Simulation summary

compound  symmetry  system  functional  defect formation energy [eV]
Ti4As3  I-43d  neutral Ti_As, in the arsenic-rich limit, using a cell of 28 atoms  r2SCAN  5.3